DFT results

1. Lu₄FeZn₃ in No. 123, in the Sc₄FeZn₃ lattice: PET-OMat-S (machine-learned potential) shear modulus (Hill average) 45.32 GPa, Young's modulus (Hill average) 119.8 GPa, elastic constant C11 161.6 GPa, elastic constant C12 77.20 GPa, elastic constant C13 96.60 GPa, elastic constant C33 142.6 GPa
2. PtNiCu₃Al₅ in No. 99: MACE-MPA-0 (machine-learned potential) shear modulus (Hill average) 27.37 GPa, Young's modulus (Hill average) 77.21 GPa, elastic constant C11 146.7 GPa, elastic constant C12 141.2 GPa, elastic constant C13 142.5 GPa, elastic constant C33 151.0 GPa
3. Sr2CdPBi in P21/m: MACE-MPA-0 (machine-learned potential) shear modulus (Hill average) 14.05 GPa, Young's modulus (Hill average) 36.52 GPa, Poisson's ratio (Hill average) 0.300, longitudinal speed of sound in a polycrystal 3.087 km/s, transverse speed of sound in a polycrystal 1.651 km/s, elastic Debye temperature 169.5 K
4. WMo2CrC4 in Imm2, Imm2 order with 67% unlike pairs: MACE-MPA-0 (machine-learned potential) shear modulus (Hill average) 171.1 GPa, Young's modulus (Hill average) 444.5 GPa, highest zone-centre vibration of the computed cell 605.5 cm⁻¹, energy relative to the Amm2 order -0.898 meV/atom, Poisson's ratio (Hill average) 0.299, longitudinal speed of sound in a polycrystal 7.729 km/s
5. YInF₆ in No. 148: DFT (PBEsol) shear modulus (Hill average) 16.42 GPa, Young's modulus (Hill average) 15.54 GPa, elastic constant C11 28.80 GPa, elastic constant C12 -27.89 GPa, elastic constant C13 1.25 GPa
6. HfMoSi₃C₅ in No. 156: PET-MAD-S 1.6 (machine-learned potential) shear modulus (Hill average) 99.53 GPa, Young's modulus (Hill average) 256.6 GPa, elastic constant C11 360.4 GPa, elastic constant C12 108.3 GPa, elastic constant C13 117.5 GPa, elastic constant C33 422.4 GPa
7. Mo₃NbCN₂ in No. 44: PET-OMat-S (machine-learned potential) shear modulus (Hill average) 120.8 GPa, Young's modulus (Hill average) 319.4 GPa, Poisson's ratio (Hill average) 0.322, longitudinal speed of sound in a polycrystal 7.265 km/s, transverse speed of sound in a polycrystal 3.720 km/s, elastic Debye temperature 550.7 K
8. BaZnGa₂ in No. 63: PET-OMAD-S (machine-learned potential) shear modulus (Hill average) 19.20 GPa, Young's modulus (Hill average) 49.89 GPa, Poisson's ratio (Hill average) 0.300, longitudinal speed of sound in a polycrystal 3.322 km/s, transverse speed of sound in a polycrystal 1.777 km/s, elastic Debye temperature 206.7 K